First-principles data

[HSE06 hybrid DFT] P in place of Si at the interface of SiO2 on Si(001), abrupt model, 1.69×10¹⁴ per cm² (remark: energies inside the oxide are probably several eV too high; an idealized interface; this method failed its lab check): energy difference ΔE for Si-site substitution in bulk-like Si, measured from the main interface site = 0.19 eV, E_rel (substitutional, Si atomic layer 2, main interface site = 0) = 0.00 eV, substitutional impurity energy on the silicon site in the bulk region of SiO2, referenced to the principal interface site = 4.59 eV
[r²SCAN+rVV10] Nb2O5 (100) covered by trigonal GeO2 (10-10): work of separation = 2.55 J m⁻², minimum atom–atom distance between film and substrate = 1.75 angstrom, interface dipole potential step ΔV = -1.06 eV
[r²SCAN+rVV10] Si (100) covered by BaTe (100): work of separation = 0.67 J m⁻², minimum atom–atom distance between film and substrate = 2.61 angstrom, interface dipole potential step ΔV = -1.71 eV
[HSE06 hybrid DFT] MgGeAs2 (110)/AgGaSe2 (110) (remark: not checked against measurements): hole barrier from MgGeAs2 into AgGaSe2 = 0.38 eV, electron barrier from AgGaSe2 into MgGeAs2 = 0.51 eV
[r²SCAN+rVV10 with HSE06 band edges] AgInS2 (110)/AgInSe2 (110), coincidence cell 2 (remark: not checked against measurements): hole barrier from AgInS2 into AgInSe2 = -0.37 eV, electron barrier from AgInSe2 into AgInS2 = 0.20 eV
[r²SCAN+rVV10] Fm-3m LuS(100) on Fm-3m TbAs(100): work of separation = 0.92 J m⁻², minimum atom–atom distance between film and substrate = 2.80 angstrom, ΔΦ (LuS relative to TbAs) = -1.49 eV
[r²SCAN+rVV10] Dy2O3 (110) covered by NiSb2 (010) (remark: this method failed a lab check: work of separation): work of separation = 1.17 J m⁻²
[r²SCAN+rVV10] RbSmSe2 (10-14) covered by cubic TaN (100): minimum atom–atom distance between film and substrate = 2.43 angstrom, interface dipole potential step ΔV = 0.31 eV
[r2SCAN meta-GGA] Ir3La on amorphous ZrO2 (remark: a learned potential made the glass; this method failed a lab check: effective work function on HfO₂): effective workfunction Φ_eff = 3.840 eV
[HSE06 hybrid DFT] Y3Si5(0001)/Si(111) interface with interstitial O, 1.3 × 10¹⁴ atoms per square centimeter (remark: another sort of site lies lower; an idealized interface; the same calculation in r2SCAN failed its lab check): energy of an interstitial in bulk Si relative to the main interface site = 1.41 eV, energy of an interstitial at the interface relative to the main interface site = 0.00 eV, interstitial site energy in the bulk-like region of Y3Si5, referenced to the main interfacial site = 0.99 eV
[r²SCAN+rVV10] cubic SrZrO3 (110) covered by CuAl (001): minimum atom–atom distance between film and substrate = 1.80 angstrom, interface dipole potential step ΔV = 1.15 eV
[r²SCAN+rVV10] Rh(111) on ZrSiO4(100) (zircon structure) (remark: this method failed a lab check: a work of adhesion's change between two substrates): work of separation = 1.08 J m⁻², work of adhesion (capped at twice the metal surface energy) = 1.08 J m⁻², contact angle = 127 degrees